DFT results

Calculations on a Zn atom (bonded to 5 O at 1.95 to 2.45 Å) in amorphous In-Ga-Zn oxide (In:Ga:Zn = 4:2:3) (defect-free, quenched sample 3) with HSE06 on r²SCAN geometries (remark: such values missed their lab check; a learned potential made the glass) yield a ⁶⁷Zn quadrupole coupling C_Q (eQV_zz/h) of 16.8 MHz.
Calculations on an O vacancy near the interface of m-HfO2(001) on a-SiO2 (6.0 Å into the amorphous SiO2 from interface 1, total charge 0, reaction: Si-Si + H2 → Si-H + H-Si) with r²SCAN+rVV10 (remark: one path at one site in one model; an end point may not be fully relaxed; the path dips below its start; the reactants have a lower arrangement; not checked against measurements) yield a forward barrier height of 2.40 eV and a ΔE_rxn of -0.11 eV.
With PBE0-D3(BJ)//ωB97X-D3(BJ), we obtain for the gas-phase dissociative ionization e⁻ + mmp → CH3OCH2C(CH3)2⁺ + O + 2 e⁻ (parent molecule: 1-methoxy-2-methyl-2-propoxyl radical) (remark: not checked against measurements) a thermochemical onset at 0 K of 10.54 eV.
Calculations on a boron–fluorine defect pair (B_Si–F_C) in 4H-SiC in P63mc, no. 186 (polytype 4H, total charge Q = 0, local symmetry Cs) with HSE06 at r²SCAN's lattice yield an average B–C bond length over 3 bonds to the defect B of 1.647 Å and a F–Si bond length at the defect of 1.633 Å.
With PBEsol ΔSCF on r²SCAN+rVV10 geometries, we obtain for a Cl atom (bonded to 3 Mo of the surface; one of 2 alike) of reacted BCl3 (split into BCl (on Mo) and 2 × Cl (on Mo)) on bare Mo(110) surface (at a coverage of 0.89/nm²) (remark: its lab check passed, but had no case like this; other products may be lower) an EB(Cl 2p3/2) (EF = 0, calibrated to one experimental line) of 199.45 eV.
With r²SCAN+rVV10, we obtain for the band of the Si-O stretch of OH bonded to Si (mixed with the motion of the slab's own bonds; one mode per cell) at the reacting site before the step O-H* + HfCl4 → O-HfCl3* + HCl on amorphous SiO2 after drying (1.4 free OH/nm², with strained, exposed Si) (simulation cell of 1.5 nm²) (remark: one small patch, and a learned potential made the glass) an avg. bond length (stretching bonds) of 1.622 Å, a bond-projected interatomic force constant in Cartesian coordinates of 28.1 eV/Å² and an assigned motion's contribution to the vibrational band of 63 %.
With optB88-vdW//rev-vdW-DF2, we obtain for the reaction cyclo[C(CHCH)CCHCHCH]* → cyclo[C(CCH)CCHCHCH]* + H* on Rh(211) (remark: the same calculation in rev-vdW-DF2 missed its lab check) an activation energy from the adsorbed reactant of 0.56 eV.
Calculations on Br⁺ fragment ion production via e⁻ + SnClBr → SnCl + Br⁺ + 2e⁻ in the gas phase with ωB97M-V//ωB97X-D3(BJ) (remark: not checked against measurements) yield a thermochemical onset at 0 K of 14.98 eV.
With r2SCAN meta-GGA, we obtain for an In atom (bonded to 5 O and 1 H; to 6 O without the defect; 2.03 Å from the defect) at an O vacancy holding two H (charge +2; as one H on metal and a hydroxyl; the missing O was bonded to 3 In and 1 Ga; nearest metals Ga at 1.7 Å, In at 2.3 Å, In at 2.6 Å, In at 2.9 Å and In at 3.3 Å) in a-In–Ga–Zn–O with cation ratio In:Ga:Zn = 3:1:1 (remark: not checked against measurements; a learned potential made the glass; without the cell's charged background, about 0.2 eV higher per unit of positive charge; with the core hole its sign may differ) an In 1s binding energy shift without final-state effects, relative to the In average in the defect-free film of -0.01 eV and an initial-state In 1s core-level shift (CLS) from the same atom's binding energy in the pristine structure of 0.26 eV.
With rev-vdW-DF2, we obtain for the band of the bend of OH bonded to two Al (mixed with the rock of CH3 bonded to Si; the 2nd highest in wavenumber of 3 such; 2 modes per cell) at the reacting site after the step O-H* + SiMe3Cl → O-SiMe3* + HCl on hydroxylated α-Al2O3(0001), with 15.3 bridging OH per nm² (1.4 nm² cell) (remark: not checked against measurements; the product may have lower forms) an IIR per cell (E ⊥ surface) of 28 km/mol.
With DFT (PBEsol), we obtain for wurtzite AlN with La on 8.33% of the cation sites (stress-free, one quasi-random Al44La4N48 cell) an open-circuit longitudinal sound velocity along the c axis of 9.45 km/s.
Calculations on Si(Hf) substitutional point defect at the 180° domain wall with (110) wall plane in FE orthorhombic Pca2_1 HfO2 (with the tetragonal pattern reversed and the polar layers in register, charge 0, defect at (0, 0, 0) of the non-polar parent's cell, one defect per 73 Å² of wall) with r²SCAN+rVV10 (remark: not checked against measurements) yield a magnitude of ΔE between the domains on either side of the wall of 0.000 eV.
Calculations on layered hexagonal (held flat) AlN with Sc on 41.7% of the cation sites (clamped to the wurtzite phase's (0001) plane at +2% biaxial strain, one quasi-random Al28Sc20N48 cell) with DFT-LDA (remark: not checked against measurements) yield a relative energy (wurtzite film = 0) of 16.8 meV per formula unit.
Calculations on O-site N in amorphous In-Ga mixed oxide ([In]:[Ga] = 1:2) (at an O site originally bonded to Ga at 1.79 Å, Ga at 1.83 Å) with HSE06 (relaxed in HSE06) (remark: a learned potential made the glass; not checked against measurements, and a related check on crystals missed; one site in one model) yield a (+1/0) level's depth below the conduction band minimum of 0.83 eV, a (0/−1) level's depth below the conduction band minimum of 1.04 eV, a (+1/−1) level relative to the valence band maximum of 2.15 eV, a (+1/0) level relative to the valence band maximum of 2.26 eV and a (0/−1) level relative to the valence band maximum of 2.05 eV.
With RPBE//r²SCAN+rVV10, we obtain for an inhibitor layer of butyltrihydroxysilane (bound by Si(nBu)(OH)3 → SiC4H11O3* + ½ H2) on pristine W(110) (supercell area of 1.48 nm²) (remark: r2SCAN+rVV10 missed its lab check on layers' densities and losses) a reaction energy per added molecule from 0 to 0.7 per nm² of -0.76 eV, a reaction energy per added molecule from 0.7 to 1.3 per nm² of -0.68 eV, a reaction energy per added molecule from 1.3 to 2 per nm² of -0.60 eV, a reaction energy per added molecule from 2 to 2.7 per nm² of -0.40 eV, a reaction energy per added molecule from 2.7 to 3.4 per nm² of -1.22 eV and a reaction energy per added molecule from 3.4 to 4 per nm² of -0.40 eV.
With TASK on r²SCAN+rVV10 geometries, we obtain for a shorted capacitor of polar (Pca21) HfO2 (001) between Rh(111) electrodes (8 cation planes thick, fcc Rh strained to fit the film, abrupt single-domain model, polarization counted from cubic fluorite) (remark: not checked against measurements; the electrode is strained by up to 5.8%) an out-of-plane electric field Ez inside the film (negative if antiparallel to P) of 2.7 MV/cm.
With r²SCAN+rVV10, we obtain for GaN (wurtzite), Li content 4.17% and P content 4.17% of cation sites (σ = 0, monodomain, single SQS configuration, Ga44Li2P2N48) a clamped-ion piezoelectric stress constant e33 of -0.84 C/m², a piezoelectric tensor component e33, internal-displacement contribution of 1.61 C/m² and a C33 (clamped-ion) of 464 GPa.
Calculations on gaseous GeClBr3 (name: tribromochlorogermane) with ωB97X-D3(BJ) yield a net atomic charge of germanium in the Hirshfeld scheme of 0.35 e, a net atomic charge of chlorine in the Hirshfeld scheme of -0.11 e and a Hirshfeld charge per Br atom of -0.08 e.
Calculations on the reaction Mg(PMe3)2* + 2 Cl* → Mg vacancy + MgCl2(PMe3)2(g) at a top Mg atom (originally bonded to 5 Cl) on MgCl2(10-14) (cell area 1.56 nm²) with ωB97M-V//r²SCAN+rVV10 (remark: not checked against measurements; a state may be metastable) yield an etch product desorption energy of 2.77 eV.
Calculations on Si2H6 on a free-standing graphene monolayer (molecular adsorbate, areal density 0.77 nm⁻²) with RPBE-D3//r²SCAN+rVV10 (remark: not checked against measurements) yield an adsorption energy E_ads (negative = exothermic) of -0.27 eV.
With HSE06 hybrid DFT, we obtain for hafnium-site copper in m-HfO2 (charge 0, spin 1/2, about C1 symmetry, nucleus: O with 3 Hf at 2.06 to 2.16 Å and 1 O at 2.35 Å, 2.35 Å from the atom with the most spin) (remark: a lower, rearranged state exists) a principal component of A(¹⁷O) with the smallest absolute value of -4.42 MHz, a ¹⁷O HFC principal value Aii (second largest in magnitude) of -5.16 MHz, a ¹⁷O A-tensor eigenvalue of largest magnitude of -97.9 MHz and a core-polarisation term of the isotropic ¹⁷O HFCC of 26.3 MHz.
Calculations on the gas-phase DEA pathway of Ir(CO)(PH3) with Ir(CO)⁻ as the ionic fragment and PH3 as the neutral fragment with CCSD(T)//ωB97X-D3(BJ) (remark: not checked against measurements; includes a large, rough spin-orbit shift) yield a thermochemical onset at 0 K of 0.33 eV.
Calculations on an adsorbed S atom on the Ir(111) surface (S at 1.7 at./nm², strongest binding site) with rev-vdW-DF2 yield a S z-coordinate relative to the top atoms of the clean slab (positive towards vacuum) of 1.71 Å, a shortest d(S–Ir) of 2.31 Å and a net Bader charge of S of -0.16 e.
With HSE06 hybrid DFT, we obtain for zirconium-site gadolinium in HfZrO4 in Cmmm, no. 65 (remark: a lower state may be missing; the host's gap may be too narrow; not checked against measurements; 4f levels left out) a (+1/−1) level relative to the valence band maximum of 0.34 eV and a (+1/−1) level's depth below the conduction band minimum of 4.98 eV.